Q: What does rev-vdW-DF2 give for H2 adsorbed on the Ir(111) surface precovered with 7.8 × 10^14 F atoms/cm² (lateral cell area: 1.03 nm²) (remark: an adsorbed state may be short-lived)?
A: The smallest bond length between H of the adsorbate and Ir of the surface is 1.72 angstrom and the H-H bond length of the adsorbed species is 0.92 angstrom.